Formula	Case	Theory	Remark	log10 of the net rate per site in s⁻¹ at 150 °C, ignoring competing reactions	log10 of the net rate per site in s⁻¹ at 250 °C, ignoring competing reactions	log10 of the net rate per site in s⁻¹ at 350 °C, ignoring competing reactions
OH/H-terminated Si(100)-(2×1) (one of each per dimer, all OH on the same side of the dimer row)	reaction Si-H* + Ru(EtCp)2 → Si-Ru(EtCp)* + EtCpH (Ru(EtCp)2 = bis(ethylcyclopentadienyl)ruthenium) at a full inhibitor layer of (dimethylamino)trimethylsilane (bound by SiMe3(NMe2) + H* → SiC3H9* + C2H7N; 3.4 per nm²), less one molecule per cell,, surface cell area 1.18 nm², p = 10 Pa	transition-state theory on r2SCAN+rVV10	not checked against measurements; with estimated vibrations	-35.0	-28.9	-24.8
clean tungsten (110) surface	reaction Zr(NMe2)4 → Zr(NMe2)3* + NMe2* (Zr(NMe2)4 = tetrakis(dimethylamido)zirconium) at a full inhibitor layer of bis(dimethylamino)dimethylsilane (bound by SiMe2(NMe2)2 → SiC4H12N* + C2H6N*; 1.3 per nm²), surface cell area 1.48 nm², p = 10 Pa	transition-state theory on rev-vdW-DF2//r2SCAN+rVV10	not checked against measurements; a product has no bond to the surface, and might desorb; includes a rearrangement of the surface; the inhibitors move aside, over an unknown barrier; with estimated vibrations	-22.8	-19.7	-17.6